Simulation summary

rhombohedral AlF₃, Al-site Y
functional: HSE06 hybrid DFT
PL band width W(300 K) for electron capture by the +1 state: 1.06 eV